{"formula": "t-phase ZrO₂ (space group P42/nmc) with 6.25 cation% Ge", "case": "+3% biaxial strain relative to the polar phase's (001) plane, lowest-energy orientation for this phase, one Zr₃₀Ge₂O₆₄ SQS cell", "xc": "r²SCAN+rVV10", "remark": "the tetragonal cell is distorted, and is tetragonal only on average", "CN_eff(Ge)": 4.9, "average length of bonds to Ge [Å]": 1.873, "CN_eff(Zr)": 6.2, "average length of bonds to Zr [Å]": 2.131, "CN_eff(O)": 3.0, "average length of bonds to O [Å]": 2.108}